Calculated properties

r2SCAN run on low-density a-InGaZnO4 model with ρ = 5.24 g·cm⁻³, O atom (bonded to 1 In, 1 Ga and 1 Zn; 2.88 Å from the defect) at an O vacancy holding one H (charge -1; as H on metal; the missing O was bonded to 1 In, 1 Ga and 1 Zn; nearest metals Ga at 1.7 Å, Zn at 1.9 Å, Zn at 2.9 Å, In at 3.2 Å and In at 3.6 Å) (remark: not checked against measurements; a learned potential made the glass; it may ionize in a larger cell; metals trap two of the electrons, and in HSE06 such forms are almost never as stable as charge +1; without the cell's charged background, about 0.2 eV higher per unit of positive charge; with the core hole its sign may differ) finished: initial-state O 1s core-level shift (CLS) from the mean O binding energy in the defect-free film = -0.08 eV, defect-induced initial-state shift in the O 1s binding energy of the same atom = 0.08 eV